Crystal	Case	Method	Remark	log10 of the uptake rate ratio of Ru(0001) to HfO$_2$ at 150 °C	log10 of the uptake rate ratio of Ru(0001) to HfO$_2$ at 250 °C	log10 of the uptake rate ratio of Ru(0001) to HfO$_2$ at 350 °C
clean Ru(0001) surface versus an a-HfO$_2$ surface with 6.7 OH groups per nm²	initial uptake of (cyclopentadienyl)tris(dimethylamido)hafnium after the inhibitor acetylacetone (enol) (100 Pa; a layer with a one-molecule gap in each cell wherever it stays), precursor at 10 Pa	transition-state theory on optB88-vdW//r2SCAN+rVV10 (no better than guessing on published processes)	r2SCAN+rVV10 missed its lab check on sticking probabilities; first steps on ideal surfaces, not a film's selectivity; one patch of a glass that a learned potential made; this approach missed its lab check on selectivity; uptake on HfO2 is rough	14.2	12.6	10.3